{"compound": "monoclinic HfO2", "system": "Sr_Hf-H_i pair, total spin moment of 1 μB in the -2 charge state and 0 μB in the -3 charge state", "method": "HSE06", "remark": "one charge is never the lowest (negative U); the pair isn't bound at some charges; one vibration describes it poorly; the host also self-traps holes; such barriers missed their lab check, and real ones can be far lower", "Marcus barrier for valence-band hole capture by the -3 charge state [eV]": 0.10}
{"compound": "wurtzite AlN", "space_group": "P63mc", "system": "Be on Al's site next to a vacancy of Al, net spin 1 μB at charge +1 and 0 μB at charge 0, in a metastable form at charge 0", "method": "DD-r2SCAN", "remark": "the same atoms are lower as another defect; such barriers missed their lab check, and real ones can be far lower", "Marcus barrier for valence-band hole capture by the 0 charge state [eV]": 0.48}
{"compound": "sapphire (Al2O3)", "system": "Ir_i, net spin moment: 0 μB for charge +3, 1 μB for charge +2, metastable defect configuration for charge +2", "method": "r2SCAN", "remark": "the same atoms are lower as another defect; the carrier changes its orbital on the way; such barriers missed their lab check, and real ones can be far lower", "Marcus activation energy for electron capture by the defect in charge state +3 [eV]": 0.32, "classical activation energy for hole capture at charge +2, from the CC diagram [eV]": 0.66, "Marcus barrier for valence-band hole capture by the +2 charge state [eV]": 0.54}
{"compound": "α-Ge", "system": "Ti_i, total spin moment of 2 μB in the +2 charge state and 3 μB in the +1 charge state", "method": "HSE06", "remark": "such barriers missed their lab check, and real ones can be far lower", "Marcus activation energy for electron capture by the defect in charge state +2 [eV]": 1.61, "Marcus barrier for valence-band hole capture by the +1 charge state [eV]": 0.03}
{"compound": "ordered Hf0.5Zr0.5O2", "space_group": "Pc", "system": "Pt_Hf, net spin moment: 1 μB for charge -1, 0 μB for charge -2, metastable defect configuration for charge -1", "method": "HISS", "remark": "the host also self-traps holes; such barriers missed their lab check, and real ones can be far lower", "Marcus barrier for valence-band hole capture by the -2 charge state [eV]": 0.36}
{"compound": "hexagonal GaN", "system": "Sc_Ga-V_Ga pair, total spin moment of 1 μB in the -2 charge state and 0 μB in the -3 charge state", "method": "r2SCAN", "remark": "other motions may carry the capture; the carrier moves to other atoms on the way, and a lower barrier may exist; such barriers missed their lab check, and real ones can be far lower", "Marcus barrier for valence-band hole capture by the -3 charge state [eV]": 0.88}
{"compound": "α-quartz SiO2", "system": "P_Si-V_O pair, net spin moment: 1 μB for charge +2, 0 μB for charge +1, metastable defect configuration for charge +1", "method": "r2SCAN", "remark": "from an extrapolated curve; such barriers missed their lab check, and real ones can be far lower", "Marcus activation energy for electron capture by the defect in charge state +2 [eV]": 1.98, "classical activation energy for hole capture at charge +1, from the CC diagram [eV]": 0.06, "Marcus barrier for valence-band hole capture by the +1 charge state [eV]": 0.08}
{"compound": "zinc-blende SiGe", "space_group": "F-43m", "system": "Pd on Si's site, an ordered alloy, net spin 1 μB at charge +1 and 0 μB at charge 0", "method": "HISS", "remark": "the same atoms are lower as another defect; the spin is unsure; a lower electronic state was found; the carrier changes its orbital on the way; such barriers missed their lab check, and real ones can be far lower", "Marcus barrier for valence-band hole capture by the 0 charge state [eV]": 0.03}
{"compound": "beta-Si3N4", "system": "P_N, N site, CN = 3 (Si), d_avg = 1.73 Å, M = 0 μB (q = +2), 1 μB (q = +1)", "method": "HSE06", "remark": "one charge is never the lowest (negative U); such barriers missed their lab check, and real ones can be far lower", "Marcus activation energy for electron capture by the defect in charge state +2 [eV]": 0.70, "classical activation energy for hole capture at charge +1, from the CC diagram [eV]": 0.00, "Marcus barrier for valence-band hole capture by the +1 charge state [eV]": 0.00}
{"compound": "diamond cubic Si", "space_group": "Fd-3m", "system": "Ga_Si-Pt_Si pair, total spin moment of 0 μB in the +1 charge state and 1 μB in the 0 charge state", "method": "HSE06", "remark": "such barriers missed their lab check, and real ones can be far lower", "Marcus activation energy for electron capture by the defect in charge state +1 [eV]": 0.55, "Marcus barrier for valence-band hole capture by the 0 charge state [eV]": 0.14}
{"compound": "4H-SiC", "system": "Ti_Si-V_C pair, hk configuration, C(h) and Si(k) sites, total magnetic moment 0 μ_B for q = 0 and 1 μ_B for q = -1", "method": "DD-r2SCAN", "remark": "the spin is unsure; a lower electronic state was found; such barriers missed their lab check, and real ones can be far lower", "Marcus activation energy for electron capture by the defect in charge state 0 [eV]": 0.54, "Marcus barrier for valence-band hole capture by the -1 charge state [eV]": 1.22}
{"compound": "monoclinic Ga2O3", "system": "As_O, O site, CN = 4 (Ga), d_avg = 2.01 Å, M = 0 μB (q = +5), 1 μB (q = +4)", "method": "HSE06", "remark": "it has rearranged away from the named sites; the same atoms are lower as another defect; one charge is never the lowest (negative U); an unsure charge correction; the carrier changes its orbital on the way; the host also self-traps holes; from an extrapolated curve; such barriers missed their lab check, and real ones can be far lower", "Marcus barrier for valence-band hole capture by the +4 charge state [eV]": 0.05}